DFT results

Crystal	Functional	Remark	Result
a-Ti0.61Ta0.28Nb0.06Ba0.05O2.12	r²SCAN+rVV10	a learned potential made the glass	Born effective charge averaged over Ba atoms 3.00 e; Born effective charge averaged over Nb atoms 6.48 e; Born effective charge averaged over O atoms -2.57 e; Born effective charge averaged over Ta atoms 6.37 e; Born effective charge averaged over Ti atoms 5.14 e
amorphous Ge20Te80	r²SCAN+D3	a learned potential made the glass	calculated bandgap without tail states 0.939 eV
a-Si0.59Mg0.33Al0.08O1.63	r²SCAN+rVV10	a learned potential made the glass	harmonic phonon specific heat at 100 K 0.272 J/(g K); harmonic phonon specific heat at 150 K 0.440 J/(g K); harmonic phonon specific heat at 200 K 0.580 J/(g K); harmonic phonon specific heat at 250 K 0.693 J/(g K); harmonic phonon specific heat at room temperature 0.785 J/(g K); harmonic phonon specific heat at 400 K 0.919 J/(g K)
a-Ge23S24Sb11Se42	r²SCAN+rVV10	a learned potential made the glass; this method failed its lab check; its conductivities tend to be low	AF thermal conductivity at 100 K 0.131 W/mK; AF thermal conductivity at 150 K 0.141 W/mK; AF thermal conductivity at 200 K 0.146 W/mK; AF thermal conductivity at 250 K 0.148 W/mK; AF thermal conductivity at 400 K 0.151 W/mK; AF thermal conductivity at 500 K 0.152 W/mK
amorphous Co0.8Ta0.2 alloy	r2SCAN meta-GGA	a learned potential made the glass	density 11.3 g/cm^3
a-Sn0.39Zn0.36Ga0.25O1.515	r2SCAN meta-GGA	a learned potential made the glass	ε(0) 13.422
a-Si0.51B0.31Al0.18O1.755	r²SCAN+rVV10	a learned potential made the glass	harmonic phonon specific heat at 500 K 1.04 J/(g K); harmonic phonon specific heat at 600 K 1.11 J/(g K)
a-Si0.89Ca0.11O1.89	r²SCAN with HSE06's shift	a learned potential made the glass	calculated Tauc gap 7.150 eV; refractive index at 633 nm 1.513